Calculated properties

DFT-PBEsol gives AlIn2As3 (Cmcm, No. 63) (with the lattice vectors of In2AlSb3) a reflectance at 589 nm of 61.08 %, a real refractive index (589 nm) of 3.811, a k (589 nm) of 4.003, a real refractive index (193 nm) of 0.874 and a k (193 nm) of 2.174.

DFT-r2SCAN predicts that Al3Mo2 (I4/mmm, No. 139) (at p = 3 GPa) has a reflectance at 589 nm of 54.69 %, a real refractive index (589 nm) of 3.510, a k (589 nm) of 3.262, a real refractive index (193 nm) of 2.202 and a k (193 nm) of 2.841.

DFT-r2SCAN gives AlCuIrZr (P4/nmm, No. 129) a reflectance at 589 nm of 45.67 %, a real refractive index (589 nm) of 2.830, a k (589 nm) of 2.483, a real refractive index (193 nm) of 1.945 and a k (193 nm) of 2.558.

DFT-r2SCAN gives AlIn3P2Sb2 (P3m1, No. 156) (+0.5% isotropic strain within the (10-10) plane) a reflectance at 589 nm of 35.96 %, a real refractive index (589 nm) of 3.938, a k (589 nm) of 0.460, a real refractive index (193 nm) of 1.122 and a k (193 nm) of 2.345.

DFT-PBEsol predicts that T′-CuLa2O4 (I4/mmm, No. 139) ([001], [110] shear strain component = +1.8%) has a reflectance at 589 nm of 9.864 %, a real refractive index (589 nm) of 1.874, a k (589 nm) of 0.237, a real refractive index (193 nm) of 2.337 and a k (193 nm) of 1.166.

DFT-r2SCAN predicts that RhCdCl6 (R-3, No. 148) has a reflectance at 589 nm of 20.34 %, a real refractive index (589 nm) of 2.617, a k (589 nm) of 0.239, a real refractive index (193 nm) of 1.129 and a k (193 nm) of 0.612.

SG4 gives Rh6NdGe4 (P-6m2, No. 187) (at p = 16 GPa) a reflectance at 589 nm of 53.06 %, a real refractive index (193 nm) of 1.964 and a k (193 nm) of 1.931.

DFT-r2SCAN predicts that Al2ZnPt5 (Cmmm, No. 65) (with the lattice vectors of Ni5ZnAl2) has a reflectance at 589 nm of 54.14 %, a real refractive index (589 nm) of 4.462, a k (589 nm) of 3.015, a real refractive index (193 nm) of 1.892 and a k (193 nm) of 1.740.

DFT-r2SCAN predicts that Ni3CoGe2 (P4mm, No. 99) has a reflectance at 589 nm of 54.40 %, a real refractive index (589 nm) of 3.381, a k (589 nm) of 3.235, a real refractive index (193 nm) of 1.408 and a k (193 nm) of 2.112.

Experiment gives S (α, orthorhombic, Fddd) at ambient pressure a refractive index of 2.0377 (at 589 nm, orthorhombic). r2SCAN+D3(BJ) predicts that S (R-3m, No. 166) (at p = 1.5 GPa) has a reflectance at 589 nm of 54.90 %, a real refractive index (589 nm) of 1.848, a k (589 nm) of 2.878, a real refractive index (193 nm) of 2.163 and a k (193 nm) of 0.381.

Experimentally, unstrained PbTe (Fm-3m) has a refractive index of 5.5 (infrared, over 3.5-40 um). WC predicts that PbTe (P63/mmc, No. 194) (uniaxial strain ∥ [0001]: -1%) has a reflectance at 589 nm of 62.83 %, a real refractive index (589 nm) of 4.673, a k (589 nm) of 4.255, a real refractive index (193 nm) of 0.523 and a k (193 nm) of 1.763.

mBEEF gives TiZr2TaN2 (Amm2, No. 38) a reflectance at 589 nm of 50.20 %, a real refractive index (589 nm) of 3.318, a k (589 nm) of 2.829, a real refractive index (193 nm) of 1.905 and a k (193 nm) of 2.115.

DFT-r2SCAN gives BiTiCa2O6 (R3, No. 146) a reflectance at 589 nm of 29.63 %, a real refractive index (589 nm) of 2.865, a k (589 nm) of 1.161, a real refractive index (193 nm) of 2.012 and a k (193 nm) of 1.186.

DFT-HSE06 gives SrO2 (Pnma) (-0.8% biaxial strain in the (001) plane) a reflectance at 589 nm of 6.340 %, a real refractive index (589 nm) of 1.673, a k (589 nm) of 0.000, a real refractive index (193 nm) of 1.845 and a k (193 nm) of 0.155.

DFT-PBEsol gives CoMn5 (P-62m, No. 189) ([0001], [11-20] shear strain component = +1.5%) a reflectance at 589 nm of 72.59 %, a real refractive index (589 nm) of 4.936, a k (589 nm) of 6.067, a real refractive index (193 nm) of 0.903 and a k (193 nm) of 2.058.

DFT-PBEsol gives SnNi2Sb (P-6m2, No. 187) (+2.25% isotropic strain within the (11-20) plane) a reflectance at 589 nm of 54.88 %, a real refractive index (589 nm) of 2.459, a k (589 nm) of 3.136, a real refractive index (193 nm) of 1.107 and a k (193 nm) of 2.150.

DFT-r2SCAN predicts that CuAgCl6 (R-3, No. 148) (at p = 3 GPa) has a reflectance at 589 nm of 53.81 %, a real refractive index (589 nm) of 1.427, a k (589 nm) of 2.543, a real refractive index (193 nm) of 1.817 and a k (193 nm) of 0.119.

evGW0@r2SCAN gives GeCl3 (R-3, No. 148) (at p = 1 GPa) (remark: doubtful: the result may owe much to the strain of another method's geometry) a reflectance at 589 nm of 6.865 %, a real refractive index (589 nm) of 1.710, a real refractive index (193 nm) of 2.017 and a k (193 nm) of 0.000.

DFT-r2SCAN gives ε-W2C (-2% isotropic strain within the (11-20) plane) a reflectance at 589 nm of 51.60 %, a real refractive index (589 nm) of 3.377, a k (589 nm) of 2.958, a real refractive index (193 nm) of 2.170 and a k (193 nm) of 2.261.

DFT-r2SCAN predicts that Ga2CoHf6 (P-62m, No. 189) (at p = 8 GPa) has a reflectance at 589 nm of 47.65 %, a real refractive index (589 nm) of 3.234, a k (589 nm) of 2.604, a real refractive index (193 nm) of 1.646 and a k (193 nm) of 2.230.

DFT-r2SCAN gives SnPtNi6 (P4/mmm) a reflectance at 589 nm of 67.67 %, a k (589 nm) of 4.158, a real refractive index (193 nm) of 1.443 and a k (193 nm) of 1.950.

DFT-r2SCAN gives Cu4La3Si4 (I-43m, No. 217) (remark: doubtful: this method may have relaxed the cell to another structure than the given one) a reflectance at 589 nm of 53.99 %, a real refractive index (589 nm) of 3.259, a k (589 nm) of 3.193, a real refractive index (193 nm) of 1.027 and a k (193 nm) of 2.159.

DFT-r2SCAN gives CoRuSr2O6 (C2/m, No. 12) a reflectance at 589 nm of 34.40 %, a real refractive index (589 nm) of 2.063, a k (589 nm) of 1.788, a real refractive index (193 nm) of 1.288 and a k (193 nm) of 0.921.

DFT-PBEsol gives GaIn5N3Sb3 (Pmm2, No. 25) a reflectance at 589 nm of 33.67 %, a real refractive index (589 nm) of 3.070, a k (589 nm) of 1.396, a real refractive index (193 nm) of 1.067 and a k (193 nm) of 1.916.

DFT-PBEsol predicts that Cu2MgCaAs2 (P-3m1, No. 164) (with the lattice vectors of CaMgCu2P2) has a reflectance at 589 nm of 49.32 %, a real refractive index (589 nm) of 4.536, a k (589 nm) of 2.270, a real refractive index (193 nm) of 1.433 and a k (193 nm) of 1.969.

HSE06+BSE gives AlGa2B2N5 (Imm2, No. 44) ([010], [001] shear strain component = +5.4%) a reflectance at 589 nm of 15.96 % and a real refractive index (589 nm) of 2.331.

SCAN gives Hf2Ni3Si4 (P-3m1) a reflectance at 589 nm of 49.72 %, a real refractive index (589 nm) of 3.893, a k (589 nm) of 2.651, a real refractive index (193 nm) of 1.660 and a k (193 nm) of 2.809.

DFT-PBEsol gives Tl2Ba3O6 (I4/mmm, No. 139) (with the lattice vectors of Ba3In2O6) a reflectance at 589 nm of 17.96 %, a real refractive index (589 nm) of 2.386, a k (589 nm) of 0.410, a real refractive index (193 nm) of 2.045 and a k (193 nm) of 1.092.

DFT-PBEsol gives SnAu3 (I4/mmm, No. 139) a reflectance at 589 nm of 76.94 %, a real refractive index (589 nm) of 2.000, a k (589 nm) of 5.069, a k (193 nm) of 1.919 and a minimum optical phonon frequency ω_min at the Γ point (imaginary modes negative) of 67.42 cm⁻¹.

DFT-PBEsol gives Pb7Ir3 (Im-3m, No. 229) a reflectance at 589 nm of 57.23 %, a real refractive index (589 nm) of 4.039, a k (589 nm) of 3.518, a real refractive index (193 nm) of 0.896 and a k (193 nm) of 2.356.

DFT-r2SCAN gives Bi3Cd4Rb (P4/mmm, No. 123) a reflectance at 589 nm of 50.59 %, a real refractive index (589 nm) of 4.060, a k (589 nm) of 2.695, a real refractive index (193 nm) of 0.555 and a k (193 nm) of 1.725.

DFT-PBEsol predicts that SnMoS2Te2 (P-3m1, No. 164) has a reflectance at 589 nm of 60.73 %, a real refractive index (589 nm) of 2.707, a k (589 nm) of 3.719, a real refractive index (193 nm) of 0.994 and a k (193 nm) of 1.889.